DFT results

| Compound | Space group | Case | Method | Result |
|---|---|---|---|---|
| BaSrTiZrO₆ | Pmmm, No. 47 | - | PBE | hole effective mass (harmonic mean over directions) 1.232 m0 |
| MnFeCo₂ | P2/m, No. 10 | - | MEAM (force field) | volume 11.4 Å^3/atom |
| InAlGa2As2Sb2 | Pm | - | LDA | enthalpy of formation -0.21 eV/atom |
| AgCrHfS₄ | P2/m, No. 10 | uniaxial strain ε = +1.6% along [100] | PBEsol | net magnetic moment μ 0.43 μ_B/atom |